Cs₄BiMgCl₃ (space group P4/nmm, #129) by hybrid DFT (HSE06) -> calculated band-gap energy 1.15 eV
Ce₂Co₁₅Al₂ (space group R-3m, #166) by DFT (r2SCAN) -> formation energy from the elements -0.11 eV/atom
K3WN3 (space group Cmcm) by DFT (r2SCAN) -> V/N 19.9 Å^3/atom
B4O5S (space group C2) by DFT-PBE -> density ρ 0.84 g/cm^3, formation energy with respect to competing phases -16 meV/atom, atomisation energy per atom 6.43 eV/atom
vanadium(II) bromide (VBr₂) (space group P312, #149) by r²SCAN+U -> formation energy from the elements -1.14 eV/atom [experimental value: VBr2 (P-3m1): formation enthalpy = -87.3 kcal/mol (298 K)]
MnTi(BO3)2 (space group R-3), gap: HSE06, wavelength: 589, thickness: 500 by r²SCAN+U -> calculated Kane energy parameter of the lowest vertical band-to-band transition 0.07 eV
O3-sodium chromite (space group R-3m, #166), double counting: following, kelvin: 600 by PBEsol+DMFT at 600 K, paramagnetic -> PM-state E_gap (DMFT) 2.8 eV, max. long-lived local moment m_z (DMFT, PM phase) 2.9 Bohr magnetons, largest equal-time local moment ⟨m_z²⟩^(1/2) from dynamical mean-field theory (DMFT) 3.06 Bohr magnetons
MgW₂O₆ (space group P4₂/mnm, #136) by DFT (r2SCAN) -> formation energy from the elements -2.42 eV/atom
KBeAs (space group P6₃/mmc, #194) by DFT (r2SCAN) -> density ρ 3.01 g/cm^3, formation energy with respect to competing phases 23 meV/atom, atomisation energy per atom 3.04 eV/atom
K₄Zr₃Sn₂S₁₀ (space group C2, #5) by r²SCAN+rVV10 -> V/N 25.4 Å^3/atom
Sc₃BeC₄ (space group Immm, #71) by DFT (r2SCAN) -> formation energy from the elements -0.50 eV/atom
BaEu₂ZnO₅ (space group Immm, #71) by DFT (r2SCAN) -> magnetic moment per atom 1.33 Bohr magnetons per atom